DFT results

## NbCrMnGa (space group F-43m)
r²SCAN results
bulk modulus B0: 176 GPa